Simulation summary

* trigonal Ti2W7 intermetallic (P-3m1, No. 164): DFT-r2SCAN W–W nearest-neighbor distance 2.67 Å, minimum Ti–W interatomic distance 2.73 Å
* monoclinic Co2Rh5Pt5 intermetallic (C2/m, No. 12): DFT-r2SCAN worst-axis ρ_0λ 9.72 ×10⁻¹⁶ Ω m², spin polarization of the current 0.0 %
* tetragonal calcium iridium copper germanide (Ca2Ir4CuGe3) (P-4m2, No. 115): DFT-r2SCAN minimum Ir–Ge interatomic distance 2.41 Å, minimum Ir–Cu interatomic distance 2.48 Å, minimum Ca–Ir interatomic distance 3.15 Å
* tetragonal nickel tin telluride (Ni12Sn3Te) (P4/mmm, No. 123): DFT-r2SCAN E_f -0.1 eV per atom